compound & symmetry & method & near-Fermi-level density of states (DOS, window half-width ≈ 0.2 eV) [states/eV per atom] \\
\hline
SrZnSn & No. 187 & PBEsol & 0.441 \\